DFT results

[transition-state theory on HSE06-D3(BJ)//r²SCAN+rVV10 (no better than guessing on published processes)] amorphous Si3N4 with 4.3 NH2 and 4.3 NH per nm² versus amorphous SiO2 with 4.1 OH per nm², initial uptake of tricarbonyl(trimethylenemethane)ruthenium after the inhibitor acetic acid (100 Pa; a full layer wherever it stays), precursor at 10 Pa (remark: r2SCAN+rVV10 missed its lab check on sticking probabilities; first steps on ideal surfaces, not a film's selectivity; one patch of a glass that a learned potential made; the reference surface relaxed to a lower form; the slab has a lower form; this approach missed its lab check on selectivity; uptake on Si3N4 is rough; uptake on SiO2 may be too high): log10 of the Si₃N₄/SiO₂ uptake rate ratio at 150 °C = -0.1, log10 of the Si₃N₄/SiO₂ uptake rate ratio at 250 °C = 0.2